Simulation summary

SiO$_{2}$(101) (α-cristobalite, 4.9 F nm⁻²), Cl atom (bonded to Ta; Cl-Ta 2.32 Å; one of 4 alike) of intact adsorbed TaCl5, coverage 0.61 per nm²; r2SCAN ΔSCF on r2SCAN+rVV10 geometries (remark: not checked against measurements); Cl 2p3/2 core-level shift vs. the mean of the 5 Cl atoms bonded to Ta in gas-phase TaCl$_{5}$ -0.90 eV; initial-state term of the Cl 2p3/2 core-level binding-energy shift relative to Cl with an Ta neighbour in gaseous TaCl$_{5}$, averaged over 5 such atoms -0.29 eV; ΔBE_final(Cl 2p3/2) vs. Cl bonded to Ta in gas-phase TaCl$_{5}$, averaged over 5 atoms of this kind -0.61 eV